When a neutral V_As center (next to 2 B and 2 Ga) in As5B2Ga3 (Imm2, #44) (vs. pure elements, 50 atoms/cell) is calculated with DFT (LDA) (remark: doubtful: it includes the strain energy of another functional's geometry), the formation energy is 3.05 eV.
When a neutral Te_i center in KTe5Tl (Cm, #8) (vs. pure elements, 28 atoms/cell) is calculated with TM (remark: doubtful: it includes the strain energy of another functional's geometry), the formation energy is 1.11 eV.
When a neutral V_O center in MgNOSc (P4/mmm, #123) (vs. pure elements, 32 atoms/cell) is calculated with SevenNet-0 (machine-learned potential), the formation energy is 6.40 eV.
When the (100) face of rutile germanium dioxide (P4_2/mnm, #136) (6.6 Å thick) is calculated with DFT (r2SCAN), the surface energy is 1.22 J/m2.
When AuIn8Pd6 (R-3, #148) is calculated with hybrid DFT (HSE06), the density of states within about 0.4 eV of the Fermi level is 0.303 states/eV per atom.
We ran DFT (PBEsol) on a neutral V_C center (site 6 of 6) in C6MoSi2W3 (P3m1, #156) (48-site supercell) and found that its density of states within about 0.4 eV of the Fermi level is 0.450 states/eV per atom.
We ran MGGAC on an Au_Mg center in MgO2 (magnesium peroxide) (Pa-3, #205) (substituted fraction x = 1/16) and found that its net spin moment of the cell is 0.989 μB and its largest spin moment on one atom is 0.522 μB.
When the (100) face of BaIn2Te4 (I422, #97) (8.5 Å thick) is calculated with HISS, the electron affinity is 3.76 eV.
When a Na_Si center in Zr2Si (dizirconium silicide) (I4/mcm, #140) (substituted fraction x = 1/8) is calculated with WC, the density of states within about 0.4 eV of the Fermi level is 0.693 states/eV per atom.
When AlB2In3La2Ru4 (I4mm, #107) is calculated with PET-MAD-S 1.6 (machine-learned potential), the shear modulus (Hill average) is 68.84 GPa, the Young's modulus (Hill average) is 172.1 GPa, the highest zone-centre vibration of the computed cell is 555.4 cm⁻¹, the energy of mixing from LaRu2Al2B and LaRu2In2B in the P4/mmm structure is -6.511 meV/atom, the Poisson's ratio (Hill average) is 0.250 and the longitudinal speed of sound in a polycrystal is 5.002 km/s.
We ran rMS-RPBEl on a P_N center (next to 3 Nb and 3 V) in N5Nb3V2 (P-6m2, #187) (substituted fraction x = 1/20) and found that its density of states within about 0.4 eV of the Fermi level is 0.197 states/eV per atom.
When Sc3Hf3MnTe2 (P-62m) is calculated with MACE-MPA-0 (machine-learned potential), the volume is 21.7 Å³/atom.
When Nb5Te4 (I4/m, #87) is calculated with hybrid DFT (HSE06) (remark: doubtful: it includes the strain energy of another functional's geometry), the formation energy is -0.51 eV/atom.
When a K_Ba center (site 1 of 2) in Ba2CuPt (R3m, #160) (substituted fraction x = 1/14) is calculated with DFT (r2SCAN), the substitution energy is 0.88 eV.
When a neutral N interstitial in TaNb7 (I4/mmm) (32-atom cell) is calculated with DFT (r2SCAN), the density of states within about 0.4 eV of the Fermi level is 1.193 states/eV per atom.
When Ni substituting for Co in Zr2Co6B (Fm-3m) (1 in 24) is calculated with DFT (PBEsol), the substitution energy is -0.27 eV.